AcClSe in F4̄3m
functional: RS-DDH
computed energy gap: 4.95 eV

Sc2S2Se in R-3m
functional: ωB97X
computed energy gap: 7.53 eV

Mn2FeGe3 in Cmmm
functional: PBEsol+DMFT
computed energy gap: 0.00 eV

Ag₃PtTa₂ in R3̄m
functional: EAM (force field)
minimum optical phonon frequency ω_min at the Γ point (imaginary modes negative): -44.35 cm^-1

Al₄Rh₂Ru in Cmmm
functional: DFT-LDA
computed energy gap: 0.00 eV

Mg3Zn4O7 in R3m
functional: DFT (PBEsol)
remark: doubtful
static relative permittivity: 8.1

macedonite (lead titanium oxide)
functional: DD-RSH-CAM
computed energy gap: 3.60 eV

CdI2-type hafnium(IV) telluride, at 1.5 gigapascals
functional: r2SCAN+D3(BJ)
cell volume per atom: 29.2 A^3/atom